Formula  Space group  Case  Theory  Remark  Result
KCuS  P6$_{3}$/mmc  -  HSE06 hybrid DFT  -  ρ$_{calc}$ 3.390 g/cc; mean nearest-neighbour distance 2.646 Å; a-axis lattice constant 4.004 Å; c-axis lattice parameter 9.503 Å; average nearest-neighbor distance at the 3-coordinate Cu site 2.312 Å
HgIn$_{4}$As$_{4}$Se  R3m  -  PET-MAD-S 1.6 (machine-learned potential)  -  bulk modulus B$_{0}$ 54 GPa
Sr$_{2}$NiCuSb$_{2}$  P$\bar{6}$m2  -  DFT (PBEsol)  without LO-TO splitting  highest optical phonon frequency at Γ 215 1/cm
LiIn$_{2}$NbO$_{6}$  R3  -  SevenNet-0+D3(BJ) (machine-learned potential)  -  formation energy from the elements -2.05 eV atom⁻¹
TaNb2Au6  R-3m  -  r2SCAN meta-GGA  -  DOS near E$_{F}$ (about ±0.2 eV) 0.274 states/eV per atom
Hf4RuCo  I422  -  r²SCAN+rVV10  -  formation energy from the elements -0.31 eV atom⁻¹
PtGeSTe  C2/m  -  DFT (PBEsol)  -  average nearest-neighbor distance at the 6-coordinate Pt site 2.696 Å
Hf$_{2}$ZrTiN$_{4}$  P3m1  -  r2SCAN meta-GGA  -  ρ(300 K) 23.5 μΩ cm
B19′ NiTi  -  [100] axis strained uniaxially by +1%  TASK  -  DOS near E$_{F}$ (about ±0.2 eV) 0.459 states/eV per atom; average electron speed at the Fermi level 3.027 10⁵ m/s
InGa$_{4}$As$_{2}$Sb$_{3}$  R3m  [0001] axis strained uniaxially by -1.5%  r2SCAN meta-GGA  without LO-TO splitting  highest optical phonon frequency at Γ 259 1/cm
NaLi3Sr2Se4  Cm  -  PET-MAD-S 1.6 (machine-learned potential)  -  formation energy from the elements -1.77 eV atom⁻¹
Fr$_{2}$KSbH$_{2}$F$_{4}$  I4/mmm  -  DFT (PBEsol)  -  harmonic mean of the directional hole effective masses 0.896 m0
ordered Ge$_{0.7}$Sn$_{0.3}$  Imm2  -  PET-MAD-S 1.6 (machine-learned potential)  -  formation energy from the elements 0.04 eV atom⁻¹
BaSrAl$_{2}$Ga$_{2}$O$_{8}$  P$\bar{3}$  (0001) biaxial strain, ε$_{∥}$ = +1%, ε$_{⊥}$ = 0  DFT (PBEsol)  -  strain energy 2.278 meV/atom; average in-plane normal stress (+ tensile, − compressive) 2.561 GPa
RbKZrF$_{6}$  P312  -  SCAN  doubtful  harmonic mean of the directional hole effective masses 5.852 m0
LuZnPO  R-3m  -2.4% uniaxial strain along [1-100]  DFT (PBEsol)  doubtful  low-frequency dielectric constant 18.6